DFT results

NH4CH2NS2 (Cc, no. 9) by r2SCAN+rVV10 → occupation n_3p per S atom 4.5, occupied S 3p band centre relative to the VBM -1.64 eV